Simulation summary

[r²SCAN] Sc6Sn2Si [P-62m]: NN Sc–Si separation = 2.74 Å, NN Sc–Sn separation = 2.95 Å
[r²SCAN] Ni7Al3 [C2/m]: NN Ni–Al separation = 2.40 Å, Ni–Ni nearest-neighbor distance = 2.48 Å
[r2SCAN+rVV10] RuPdSb6 [C2/m]: NN Ru–Sb separation = 2.60 Å, NN Pd–Sb separation = 2.66 Å
[r²SCAN] LaVOTe2 [C2/m]: NN V–O separation = 2.05 Å, NN La–O separation = 2.43 Å, NN V–Te separation = 2.73 Å
[r²SCAN] Cr2CoRh [Pmmm]: Cr–Cr nearest-neighbor distance = 2.57 Å, NN Cr–Co separation = 2.58 Å, NN Cr–Rh separation = 2.64 Å
[r²SCAN] A15 Mo3Sn [Pm-3n]: Mo–Mo nearest-neighbor distance = 2.55 Å, NN Mo–Sn separation = 2.85 Å
[r²SCAN] Eu3VO5(OH)3 [P2_1/m]: NN O–H separation = 0.96 Å, NN V–O separation = 1.68 Å, NN Eu–O separation = 2.33 Å
[r²SCAN] PdPtSn4 [P4/mmm]: NN Pd–Sn separation = 2.80 Å, NN Pt–Sn separation = 2.81 Å
[r²SCAN] V2Ni8Ge [C2/m]: NN V–Ni separation = 2.40 Å, Ni–Ni nearest-neighbor distance = 2.45 Å, NN Ni–Ge separation = 2.48 Å
[r²SCAN] Sr2Ga2Sn3 [Cmcm]: NN Ga–Sn separation = 2.83 Å, NN Sr–Ga separation = 3.41 Å, NN Sr–Sn separation = 3.46 Å
[r2SCAN+rVV10] CuSbS2 [Pnma]: NN Cu–S separation = 2.25 Å, NN Sb–S separation = 2.57 Å
[r2SCAN+U] K4CaPu3O12 [Im-3m]: NN Pu–O separation = 1.92 Å, NN Ca–O separation = 2.34 Å, NN K–O separation = 3.01 Å
[r2SCAN+rVV10] PbThF6 [P2/c]: NN Th–F separation = 2.27 Å, NN Pb–F separation = 2.35 Å
[r²SCAN] ScPtZn3 [P21/m]: NN Pt–Zn separation = 2.50 Å, Zn–Zn nearest-neighbor distance = 2.51 Å, NN Sc–Pt separation = 2.80 Å
[r²SCAN] CrPd6Cu [P4/mmm]: NN Pd–Cu separation = 2.72 Å, Pd–Pd nearest-neighbor distance = 2.72 Å, NN Cr–Pd separation = 2.73 Å
[r²SCAN] Ba3MnN4 [Pbca]: NN Mn–N separation = 1.71 Å, NN Ba–N separation = 2.63 Å